Within r²SCANh, LiNO3 (R-3c) (no spin) is found to have a theoretical band gap of 4.78 eV.
SrLaAl3O7 (Cmm2) was studied in DD-r²SCANH with spin-orbit coupling, where its theoretical band gap equals 7.78 eV.
CuAsTe (Pnma) was studied in HSE06 with spin-orbit coupling, where its theoretical band gap equals 0.00 eV.
dolomite-type BaTi(BO3)2 (R-3) was studied in HSE06, where its theoretical band gap equals 4.24 eV.
Cd4MgSe5 (No. 156) was studied in HSE06, where its theoretical band gap equals 1.71 eV.
BiO4Sm (No. 15) was studied in HSE06 (remark: 4f levels left out), where its theoretical band gap equals 2.25 eV.
Within r²SCAN, Y4Zn3Al (Pmmm) is found to have a theoretical band gap of 0.00 eV.
Within G0W0 with spin-orbit coupling, In2Ga4O9 (P-3c1) is found to have a theoretical band gap of 4.12 eV.
AuO32Sn8W7 (No. 1) was studied in HSE06, where its theoretical band gap equals 1.17 eV.
Within HSE06, BaFe2O5Y (No. 51) is found to have a theoretical band gap of 2.00 eV.
Within HSE06, Li2PO2N (Cmc21) is found to have a theoretical band gap of 7.65 eV.
In8O28Si7Sn (No. 8) was studied in B3LYP, where its theoretical band gap equals 4.47 eV.